Simulation summary

| Compound | Symmetry | Theory | Remark | Result |
|---|---|---|---|---|
| tetragonal BiOF (001)/cubic CaF₂ (110) interface | - | r²SCAN+rVV10 with HSE06 band edges | - | VBM of the film relative to the substrate 1.79 eV; CBM of the film relative to the substrate -3.50 eV |
| As₂PSr | C2/m | HSE06 hybrid DFT | - | hole density-of-states effective mass (HSE06) 0.34 m_0; valence-band N_v*K* at the HSE06 level 2.1; m_h* in the lightest direction (HSE06) 0.09 m_0; HSE06-calculated hole mass m_h along the highest-mass direction 1.61 m_0; smallest HSE06 direct gap between the top two valence bands near the band edge 1.69 eV; assured HSE06 complexity factor for holes 2.1 |
| Nb₃Ti in contact with a-Al₂O₃ | - | r²SCAN with HSE06 band edges | a learned potential made the glass; doubtful | Φ_Bp 4.55 eV |
| hexagonal Dy (101̄0)/tetragonal AgInSe₂ (101) interface | - | r²SCAN+rVV10 | - | shortest film–substrate distance 2.75 Å; interface dipole barrier -1.68 eV |
| InGaTe3 | Cc | r2SCAN meta-GGA | - | calculated smallest direct gap 1.06 eV |
| cubic Cs₂TeCl₆ (100)/HfO₂ (010) (Pbca) interface | - | r²SCAN+rVV10 with HSE06 band edges | - | VBM of the film relative to the substrate -0.0159 eV; CBM of the film relative to the substrate -2.84 eV |
| P63/mcm Ti5Si3(0001) on Pmn21 Cu3PSe4(010) | - | r²SCAN+rVV10 with HSE06 band edges | this method failed a lab check: a barrier's change between two metals on one substrate | Φ_Bn 0.694 eV; Φ_Bp 0.378 eV |
| orthorhombic SrHfO₃ (101)/orthorhombic LaAsTe (001) interface | - | r²SCAN+rVV10 | - | work of separation W_sep 1.36 J/m2; shortest film–substrate distance 2.59 Å; interface dipole barrier -1.21 eV |